* orthorhombic TaWN2 [Imm2], neutral vacancy on the N sublattice, calculated in a cell of 32 atoms: DFT (PBE) mean radial displacement of the defect's first coordination shell (positive outward) -0.018 Å, maximum host-atom displacement 0.104 Å
* rhombohedral Sc3AlN4 [R-3m], Pb-on-Sc substitution (site 1 of 2), substitution level 1/12: PET-MAD-S 1.6+D3(BJ) (machine-learned potential) substitution energy E_sub 7.4 eV